Calculated properties

* amorphous Ga-Zn oxide (Ga:Zn = 5:1), Ga atom (with a share of the trapped electrons; neighbours O at 1.84, 1.93 and 2.10 Å; nearest metal Ga at 2.49 Å; 1.67 Å from the defect) at an O vacancy (charge 0; the missing O was bonded to 3 Ga; nearest metals Ga at 1.2 Å, Ga at 1.7 Å, Ga at 2.6 Å, Ga at 3.1 Å and Ga at 3.1 Å): HSE06 on r²SCAN geometries (remark: such values missed their lab check; a learned potential made the glass; includes a lasting rearrangement of the glass; the sign means little, as η is near 1) ⁷¹Ga quadrupolar coupling constant C_Q 28.9 MHz, quadrupolar asymmetry 0.89